Simulation summary

Q: What does HSE06 hybrid DFT give for the boron–indium complex (B_Ga–In_Ga) in wurtzite gallium(III) nitride in P6_3mc, hexagonal (in its lowest form at each charge) (remark: not checked against measurements)?
A: The relaxation volume (charge 0) is -6.4 Å³, the slope of the formation energy with tensile biaxial strain in the (001) plane (charge 0) is 115 meV/%, the slope of the formation energy with tensile strain under uniaxial stress along [100] (charge 0, minimum over orientations) is 29 meV/% and the slope of the formation energy with tensile strain under uniaxial stress along [100] (charge 0, maximum over orientations) is 45 meV/%.

Q: What does HSEsol give for the boron–phosphorus complex (B_Si–P_Si) in zircon-type hafnium orthosilicate (in its lowest form at each charge) (remark: not checked against measurements)?
A: The relaxation volume (charge +1, Fermi level at the valence band top) is -7.6 Å³ and the relaxation volume (charge +1, Fermi level at the conduction band bottom) is -4.0 Å³.

Task: estimate the HSE06 hybrid DFT result for substitutional iron (Fe_Ge) in α-germanium (in its lowest form at each charge) (remark: the spin is unsure).
Answer: relaxation volume (charge -1, Fermi level at the valence band top) 2.1 Å³, relaxation volume (charge -1, Fermi level at the conduction band bottom) -6.0 Å³, slope of the formation energy with tensile biaxial strain in the (001) plane (charge -1, Fermi level at the valence band top) -12 meV/% and slope of the formation energy with tensile strain under uniaxial stress along [110] (charge -1, Fermi level at the valence band top) -6 meV/%

Task: estimate the r2SCAN meta-GGA result for the tantalum–hydrogen complex (Ta_Hf–H_i) in hafnium zirconate in Pc, monoclinic (an ordered alloy, in its lowest form at each charge) (remark: not checked against measurements).
Answer: relaxation volume (charge -2, Fermi level at the valence band top) 4.6 Å³, relaxation volume (charge -2, Fermi level at the conduction band bottom) 0.5 Å³, slope of the formation energy with tensile biaxial strain in the (001) plane (charge -2, Fermi level at the valence band top) -20 meV/% and slope of the formation energy with tensile strain under uniaxial stress along [100] (charge -2, Fermi level at the valence band top) 42 meV/%

Task: estimate the DD-r²SCAN result for Ge on Y's site next to interstitial H in cubic Y2O3 in Ia-3 (in its lowest form at each charge) (remark: not checked against measurements).
Answer: relaxation volume (charge +2, Fermi level at the valence band top) -7.3 Å³, relaxation volume (charge +2, Fermi level at the conduction band bottom) 2.1 Å³, slope of the formation energy with tensile biaxial strain in the (001) plane (charge +2, Fermi level at the valence band top, minimum over orientations) 33 meV/%, slope of the formation energy with tensile biaxial strain in the (001) plane (charge +2, Fermi level at the valence band top, maximum over orientations) 103 meV/%, slope of the formation energy with tensile strain under uniaxial stress along [110] (charge +2, Fermi level at the valence band top, minimum over orientations) -9 meV/% and slope of the formation energy with tensile strain under uniaxial stress along [110] (charge +2, Fermi level at the valence band top, maximum over orientations) 52 meV/%

Task: estimate the r2SCAN meta-GGA result for sulfur in an interstitial position (S_i) in zirconium disilicide in Cmcm, orthorhombic (another low site, S takes a site of Si and pushes that atom out, S next to 3 Si and 4 Zr, host Si displaced off the lattice sites, 0.42 Å from the nearest ideal Si site) (remark: rough, from a coarse k-mesh).
Answer: relaxation volume 17.6 Å³

Task: estimate the DD-r²SCAN result for the gallium–gallium complex (Ga_Sn–Ga_Sn) in rutile stannic oxide in P4_2/mnm, tetragonal (in its lowest form at each charge) (remark: the pair may not be bound; not checked against measurements).
Answer: relaxation volume (charge -2, Fermi level at the valence band top) -7.3 Å³, relaxation volume (charge -2, Fermi level at the conduction band bottom) -24.5 Å³, slope of the formation energy with tensile biaxial strain in the (001) plane (charge -2, Fermi level at the valence band top) 70 meV/% and slope of the formation energy with tensile strain under uniaxial stress along [100] (charge -2, Fermi level at the valence band top) 14 meV/%

Task: estimate the r2SCAN meta-GGA result for the carbon–nitrogen complex (C_O–N_O) in ferroelectric orthorhombic hafnium dioxide (in its lowest form at each charge) (remark: not checked against measurements).
Answer: relaxation volume (charge +3, Fermi level at the valence band top) 7.2 Å³, relaxation volume (charge +3, Fermi level at the conduction band bottom) 12.5 Å³, slope of the formation energy with tensile biaxial strain in the (001) plane (charge +3, Fermi level at the valence band top) -76 meV/% and slope of the formation energy with tensile strain under uniaxial stress along [100] (charge +3, Fermi level at the valence band top) -83 meV/%

Q: What does r2SCAN meta-GGA give for iodine in an interstitial position (I_i) in nickel monoaluminide in Pm-3m, cubic (another low site, I takes a site of Al and pushes that atom out, I next to 8 Ni and 7 Al, one Al atom moved from its own site to a site of Ni, host Ni displaced off the lattice sites, 0.19 Å from the nearest ideal Al site) (remark: rough, from a coarse k-mesh)?
A: The relaxation volume is 38.2 Å³.

Task: estimate the HSE06 hybrid DFT result for argon in an interstitial position (Ar_i) in alpha-quartz germanium oxide (in the lowest form on its migration path) (remark: not checked against measurements).
Answer: relaxation volume (charge 0) 35.4 Å³

Q: What does r2SCAN meta-GGA give for Cl on Te's site next to a vacancy of Cd in zinc-blende CdTe in F-43m (in its lowest form at each charge) (remark: not checked against measurements)?
A: The relaxation volume (charge +1, Fermi level at the valence band top) is -8.1 Å³, the relaxation volume (charge +1, Fermi level at the conduction band bottom) is 4.6 Å³, the slope of the formation energy with tensile biaxial strain in the (001) plane (charge +1, Fermi level at the valence band top, minimum over orientations) is -11 meV/%, the slope of the formation energy with tensile biaxial strain in the (001) plane (charge +1, Fermi level at the valence band top, maximum over orientations) is 62 meV/%, the slope of the formation energy with tensile strain under uniaxial stress along [110] (charge +1, Fermi level at the valence band top, minimum over orientations) is -9 meV/% and the slope of the formation energy with tensile strain under uniaxial stress along [110] (charge +1, Fermi level at the valence band top, maximum over orientations) is 57 meV/%.

Q: What does DD-r²SCAN give for the molybdenum–oxygen complex (Mo_In–O_i) in cubic indium sesquioxide (in its lowest form at each charge) (remark: not checked against measurements)?
A: The relaxation volume (charge +3, Fermi level at the valence band top) is 6.4 Å³, the relaxation volume (charge +3, Fermi level at the conduction band bottom) is 23.5 Å³, the slope of the formation energy with tensile biaxial strain in the (001) plane (charge +3, Fermi level at the valence band top, minimum over orientations) is -101 meV/%, the slope of the formation energy with tensile biaxial strain in the (001) plane (charge +3, Fermi level at the valence band top, maximum over orientations) is -37 meV/%, the slope of the formation energy with tensile strain under uniaxial stress along [110] (charge +3, Fermi level at the valence band top, minimum over orientations) is -65 meV/% and the slope of the formation energy with tensile strain under uniaxial stress along [110] (charge +3, Fermi level at the valence band top, maximum over orientations) is -1 meV/%.

Q: What does r2SCAN meta-GGA give for H migration by the interstitial mechanism in Ti3SiC2 in P63/mmc (at the highest saddle for diffusion in three dimensions, H next to 1 C) (remark: rough, from a coarse k-mesh)?
A: The relaxation volume is 3.0 Å³.

Q: What does DD-r²SCAN give for the phosphorus–vacancy complex (P_Te–V_Zn) in sphalerite zinc telluride (in its lowest form at each charge) (remark: the pair may not be bound; not checked against measurements)?
A: The relaxation volume (charge -2, Fermi level at the valence band top) is -25.5 Å³, the relaxation volume (charge -2, Fermi level at the conduction band bottom) is -59.3 Å³, the slope of the formation energy with tensile biaxial strain in the (001) plane (charge -2, Fermi level at the valence band top) is 74 meV/% and the slope of the formation energy with tensile strain under uniaxial stress along [110] (charge -2, Fermi level at the valence band top) is 37 meV/%.

Q: What does DD-r²SCAN give for the gallium–tellurium complex (Ga_Si–Te_Si) in diamond cubic elemental silicon in Fd-3m, cubic (in its lowest form at each charge)?
A: The relaxation volume (charge +1, Fermi level at the valence band top) is 15.8 Å³, the relaxation volume (charge +1, Fermi level at the conduction band bottom) is 13.0 Å³, the slope of the formation energy with tensile biaxial strain in the (001) plane (charge +1, Fermi level at the valence band top) is -123 meV/%, the slope of the formation energy with tensile strain under uniaxial stress along [110] (charge +1, Fermi level at the valence band top, minimum over orientations) is -60 meV/% and the slope of the formation energy with tensile strain under uniaxial stress along [110] (charge +1, Fermi level at the valence band top, maximum over orientations) is -56 meV/%.

Q: What does r2SCAN meta-GGA give for one O atom captured by the C monovacancy in vanadium aluminium carbide in P6_3/mmc, hexagonal (O next to 6 V) (remark: rough, from a coarse k-mesh)?
A: The relaxation volume is -1.4 Å³.

Q: What does DD-r²SCAN give for the calcium–magnesium complex (Ca_Al–Mg_Al) in corundum (aluminium oxide) (in its lowest form at each charge) (remark: not checked against measurements)?
A: The relaxation volume (charge -1, Fermi level at the valence band top) is 16.1 Å³ and the relaxation volume (charge -1, Fermi level at the conduction band bottom) is 8.1 Å³.

Task: estimate the r2SCAN meta-GGA result for the sulfur–zirconium complex (S_N–Zr_Al) in wurtzite aluminium nitride (in its lowest form at each charge) (remark: not checked against measurements).
Answer: relaxation volume (charge 0) 22.4 Å³, slope of the formation energy with tensile biaxial strain in the (001) plane (charge 0) -475 meV/% and slope of the formation energy with tensile strain under uniaxial stress along [100] (charge 0) -170 meV/%

Task: estimate the DFT (PBEsol) result for interstitial Au in wurtzite BeO in P63mc (in the lowest form on its migration path) (remark: a rival form or path lies close; not checked against measurements).
Answer: relaxation volume (charge +1, Fermi level at the valence band top) 25.1 Å³ and relaxation volume (charge +1, Fermi level at the conduction band bottom) 32.8 Å³

Q: What does r2SCAN meta-GGA give for phosphorus in an interstitial position (P_i) in tantalum disilicide in P6_222, hexagonal (most stable site, P next to 4 Si and 4 Ta) (remark: rough, from a coarse k-mesh)?
A: The relaxation volume is 15.9 Å³.

Task: estimate the HSE06 hybrid DFT result for Cl on C's site next to P on Si's site in 4H-SiC in P63mc (in its lowest form at each charge) (remark: not checked against measurements).
Answer: relaxation volume (charge 0) 12.2 Å³, slope of the formation energy with tensile biaxial strain in the (001) plane (charge 0) -262 meV/%, slope of the formation energy with tensile strain under uniaxial stress along [100] (charge 0, minimum over orientations) -120 meV/% and slope of the formation energy with tensile strain under uniaxial stress along [100] (charge 0, maximum over orientations) -71 meV/%

Task: estimate the DD-r²SCAN result for the silver–aluminum complex (Ag_Zn–Al_Zn) in wurtzite zinc(II) oxide (in its lowest form at each charge) (remark: not checked against measurements).
Answer: relaxation volume (charge +1, Fermi level at the valence band top) 3.9 Å³, relaxation volume (charge +1, Fermi level at the conduction band bottom) 6.4 Å³, slope of the formation energy with tensile biaxial strain in the (001) plane (charge +1, Fermi level at the valence band top) -116 meV/%, slope of the formation energy with tensile strain under uniaxial stress along [100] (charge +1, Fermi level at the valence band top, minimum over orientations) -55 meV/% and slope of the formation energy with tensile strain under uniaxial stress along [100] (charge +1, Fermi level at the valence band top, maximum over orientations) -13 meV/%

Task: estimate the HSE06 hybrid DFT result for Hf on Ga's site next to Mg on Ga's site in β-Ga2O3 in C2/m (in its lowest form at each charge) (remark: not checked against measurements).
Answer: relaxation volume (charge +1, Fermi level at the valence band top) 11.9 Å³ and relaxation volume (charge +1, Fermi level at the conduction band bottom) 19.3 Å³

Q: What does r2SCAN meta-GGA give for lanthanum in an interstitial position (La_i) in C-type scandium(III) oxide (in the lowest form on its migration path) (remark: a rival form or path lies close; not checked against measurements)?
A: The relaxation volume (charge +3, Fermi level at the valence band top) is 20.4 Å³ and the relaxation volume (charge +3, Fermi level at the conduction band bottom) is 24.3 Å³.